{"formula": "ordered Sn0.125Ge0.875", "sg": "P3m1, no. 156", "xc": "PW91", "calculated gap between filled and empty levels [eV]": 0.043}
{"formula": "cesium iron sulfide (CsFeS2)", "sg": "Imm2, no. 44", "case": "V_Fe (q = 0), 32-atom cell", "xc": "LDA", "calculated gap between filled and empty levels [eV]": 0.035}